Simulation summary

formula; symmetry; system; method; remark; result; experiment
monoclinic Bi2S3SbSc6; C2/m; -0.8% uniaxial strain along [010]; r²SCAN+D3(BJ)-ATM+SOC; -; "near-Fermi-level density of states (DOS, window half-width ≈ 0.4 eV) 0.484 states/eV per atom; elastic strain energy 0.435 meV atom⁻¹; uniaxial tensile stress (negative in compression) -0.863 GPa"; -
Ba2HfS4; I4/mmm; -; r²SCAN; -; volume per atom 27.6 Å³ per atom; -
TaN; Pm-3m; on the lattice of WN; GGA-PBEsol; -; computed band gap Eg 0.00 eV; unstrained TaN (ε, hexagonal B35): band gap = 0 eV (a metal, no gap)
trigonal Cd3Mg3S2Se4; P3m1; -; PET-OMat-S (machine-learned potential); -; bulk modulus 47 GPa; -
Mg3InGaO6; R3m; -; LDA; -; volume per atom 11.5 Å³ per atom; -
L10 IrV; -; +1.8% shear strain between [110] and [001]; HSE; -; frequency of the lowest Γ-point optical mode (negative values denote imaginary frequencies) 176.4 cm^-1; -
orthorhombic IrN2RhSr2; Pmmm; -; GGA-PBEsol; -; volume per atom 18.0 Å³ per atom; -
monoclinic BiNa2O4Y; P2/m; at 5 GPa; r²SCAN+D3(BJ)-ATM; -; "frequency of the lowest Γ-point optical mode (negative values denote imaginary frequencies) 69.78 cm^-1; average high-frequency dielectric constant 4.230; polarization-averaged long-wavelength refractive index 2.057"; -
cubic ordered Al0.75In0.25Se; Pm-3m; +1.6% uniaxial strain along [110], other dimensions held; PET-MAD-S 1.6 (machine-learned potential); without LO-TO splitting; highest-frequency Γ mode without LO–TO splitting 190 cm^-1; -
orthorhombic Pd5Pt; Cmmm; -; r²SCAN; -; Debye temperature from elastic constants 250.8 K; -
CsLiCdTe2; I-4m2; -; PET-OMat-S (machine-learned potential); -; "c44 7.73 GPa; Poisson's ratio from the Hill-averaged bulk and shear moduli 0.265; longitudinal wave velocity of the polycrystalline aggregate 2.458 km/s; isotropic aggregate VS 1.391 km/s; Debye temperature from elastic constants 140.3 K"; -
cubic AuZn2Zr; Fm-3m; on the lattice of TiAuZn2; HSE; -; "near-Fermi-level density of states (DOS, window half-width ≈ 0.2 eV) 0.379 states/eV per atom; average electron speed at the Fermi level 5.914 10⁵ m/s"; -